When SrYRu₂Si₂ (#99) (constrained to the LaYRu₂Si₂ lattice) is calculated with r2SCAN, the density of states within about 0.2 eV of the Fermi energy is 0.653 states/eV per atom, the orientationally averaged unscreened plasma frequency is 2.595 eV, the intraband plasma frequency ωp (E ∥ ab) is 2.585 eV, the c-axis Drude plasma frequency is 2.613 eV, the orientationally averaged ρλ figure of merit is 20.71 10⁻¹⁶ Ω m² and the basal-plane ρλ is 20.60 10⁻¹⁶ Ω m².
When IrCu₂Al₃ (#164) is calculated with PBEsol, the basal-plane ρλ is 10.75 10⁻¹⁶ Ω m², the product of resistivity and electron mean free path along the c direction is 14.37 10⁻¹⁶ Ω m², the Poisson's ratio νH in the Hill approximation is 0.333, the polycrystalline longitudinal sound velocity is 5.442 km s⁻¹, the polycrystalline transverse sound velocity is 2.724 km s⁻¹ and the Debye temperature ΘD from the average sound velocity is 386.0 K.
When CuPt-ordered GaAlAs2 (R3m) (-0.75% biaxial strain in the (0001) plane) is calculated with r2SCAN, the energy relative to the unstrained structure is 1.458 meV per atom and the avg. in-plane stress (+ = tension) is -1.327 GPa.
We ran PBEsol on GaSn₃C₃N (#6) and found that its volume is 15 Å3/atom.
When BaRh2GeP (Fmm2) is calculated with SOGGA, the volume is 20 Å3/atom.
When TaAg₂ (#63) is calculated with SOGGA, the density of states within about 0.4 eV of the Fermi energy is 0.645 states/eV per atom, the G_VRH is 52.09 GPa, the Hill-averaged Young's modulus is 141.6 GPa, the highest zone-center phonon frequency of the computed cell is 188.9 1/cm, the Poisson's ratio νH in the Hill approximation is 0.359 and the polycrystalline longitudinal sound velocity is 4.239 km s⁻¹.
When Ti₂LiSb₃ (#115) is calculated with PBEsol, the volume is 20 Å3/atom.
When Ta₃NbTi₂C₆ (#156) is calculated with OFR2, the density of states within about 0.4 eV of the Fermi energy is 0.314 states/eV per atom.
We ran LDA on MgScIrSn (#216) and found that its volume is 17 Å3/atom.
We ran HSE12s on CoRuAu₂ (#119) (constrained to the RuRhAu₂ lattice) and found that its calculated energy band gap is 0.0 eV.
When Fe₂Ga₂Ge (#12) is calculated with PBEsol+SOC (remark: not the ground state), the calculated energy band gap is 0.0 eV.
When pseudowollastonite-type SrSiO₃ (biaxially strained by -1.6% in the (100) plane) is calculated with HSE06, the maximum distance from O to its first-shell neighbors is 1.670 Å and the strain component in the direction normal to (100) is 1.286 %.